DFT results

| compound | space group | theory | remark | mixing enthalpy with respect to P-3m1 SnS2 and P-3m1 SnSe2 [meV per atom] |
|---|---|---|---|---|
| rhombohedral Sn3SeS5 | R3 | DFT (LDA) | doubtful: it includes the strain energy of another functional's geometry | 2.847 |